a-SiBCN containing 8 at.% H (Si$_{28}$B$_{24}$N$_{54}$C$_{8}$H$_{10}$ cell), reaction Si-C + H2O → Si-OH + H-C of one molecule with one Si-C bond, mean over 3 typical bonds | r2SCAN on r2SCAN+rVV10 geometries (remark: the same calculation in r2SCAN+rVV10 missed its lab check on reaction energies; the glass is a bond-switching model; this glass's gap and easiest reactions may be those of defects; many such bonds gave no path; at some sites the attacked bond doesn't fully break) | reaction energy relative to the gas-phase molecule and the pristine glass (negative = exothermic) 1.89 eV
the reaction OH* → H* + O* on Mo(110) precovered with 10.7 O per nm², 1.12 nm² cell | r2SCAN+rVV10//rev-vdW-DF2 (remark: not checked against measurements; the layer rearranges into a lower form than its reference; the layer has a lower arrangement that the search missed) | reaction energy with each species adsorbed separately -0.54 eV
bare Ru(0001), reaction [C4H9S]* + AlCl3 → Cl* + [C4H9S]AlCl2* at a full inhibitor layer of butanethiol (bound by BuSH → C4H9S* + ½ H2; 5.7 per nm²), less one molecule per cell,, 1.57 nm² cell | r2SCAN+rVV10 (remark: not checked against measurements; the separated products may be too high) | overall energy change of reaction from isolated reactants to isolated products 0.86 eV
a-SiO$_{2}$ with a surface OH coverage of 4.1 per nm², reaction SiMe2(nBu)(NMe2) → SiC8H21N(H)* (in which the surface's O-H bond parts, with what it took from the surface in brackets; SiMe2(nBu)(NMe2) = butyl(dimethylamino)dimethylsilane), 1.45 nm² cell | r2SCAN+rVV10 (remark: not checked against measurements; one patch of a glass that a learned potential made; the slab has a lower form) | reaction energy before product desorption, relative to the separated reactants -1.52 eV
clean (110) surface of tungsten, reaction HfCp(NMe2)3 → C11H22HfN3* + H* (by C-H scission; HfCp(NMe2)3 = (cyclopentadienyl)tris(dimethylamido)hafnium) at a full inhibitor layer of trimethoxy(phenyl)silane (bound by SiPh(OMe)3 → SiC9H13O3* + ½ H2; 1.3 per nm²), 1.48 nm² cell | optB88-vdW//r2SCAN+rVV10 (remark: not checked against measurements; other bonds change too) | reaction energy before product desorption, relative to the separated reactants -1.57 eV
bare rutile TiO2(110), etch step *OH + *OH → *O + H2O(g) (H2O forming from OH and a neighbouring OH; once the site has reacted with 2 HF), 1.15 nm² cell | RPBE//r2SCAN+rVV10 (remark: not checked against measurements; other bonds change too; sensitive to the slab's thickness; the initial surface may have a lower form) | ΔE to separated products, best site found 0.29 eV
TiSi$_{2}$(131) surface step CH$_{2}$CH(ad) → CH$_{2}$C(ad) + H(ad) (Strukturbericht C54, Si/Ti-terminated, cell edges a < b < c) | RPBE//rev-vdW-DF2 (remark: not checked against measurements) | reaction energy with each species adsorbed separately 0.25 eV
β-Si$_{3}$N$_{4}$(0001) surface with OH and NH densities of 6.0 and 6.0 nm⁻², respectively, reaction MoF6 → MoF5* + F* (opening one of the surface's Si-N bonds), 1.50 nm² cell | HSE06-D3(BJ)//r2SCAN+rVV10 (remark: not checked against measurements; other bonds change too; the slab has a lower form) | reaction energy before product desorption, relative to the separated reactants 1.01 eV
the reaction CHNH2* → NH2* + CH* on Rh(111) | RPBE//rev-vdW-DF2 (remark: not checked against measurements) | reaction energy with each species adsorbed separately -0.38 eV